Calculated properties

r²SCAN gives interstitial C at the (8 -9 1 12)/(3 2 -5 -18) asymmetric grain boundary (64°) of hcp Ru (site no. 78 of 106 in order of increasing energy from a machine-learning potential, 0.8 solutes per nm²) (remark: it moved off that site as it relaxed) a shortest C–Ru interatomic distance of 1.95 Å, a Q_Bader of solute C of -0.79 e and a Voronoi cell volume of the C solute of 10.2 Å³.